Simulation summary

* clean Mo(110) surface after addition of 3.6 S/nm², recoil ejection of Mo from the surface, kick along the outward normal to the Mo atom, which has 10 Mo-Mo and 1 Mo-S bonds to the surface and lies 1.68 Å below the highest atom, 0.84 nm² cell at 0 K, one trajectory after a recoil of 8.081 eV: r²SCAN molecular dynamics Mo height change z(14.41 fs) − z(0) 0.57 Å, Mo height change z(26.91 fs) − z(0) 1.01 Å, Mo height change z(43.68 fs) − z(0) 1.54 Å, Mo height change z(62.7 fs) − z(0) 2.08 Å, Mo height change z(80.9 fs) − z(0) 2.52 Å, Mo height change z(106.01 fs) − z(0) 3.03 Å